Simulation summary

compound  case  theory  Co–Si distance to the 4 nearest Si neighbors [angstrom]  spring constant along the Co–Si axis for each of the 4 nearest Si atoms [eV/Å²]  distance from Co to each of its 5th through 10th closest Si neighbors [angstrom]  bond-stretching force constant k between Co and its 5th through 10th closest Si atoms [eV/Å²]
diamond cubic Si  cobalt interstitial, charge state +1, 2 unpaired electrons  r2SCAN  2.41  2.8  2.73  0.9